Formula	Case	Functional	Bond length from As to the ligand's carboxyl O [Å]	Bond length from As to oxo [Å]	Bond length from As to hydroxide [Å]
[AsO2(C2O4)(OH)]2- in aqueous media	distorted tetrahedral, singlet, ligand bound by 1 carboxyl O; ligand, in any protonation state: oxalate	B3LYP-D4/C-PCM with no outer waters	1.873	1.650	1.769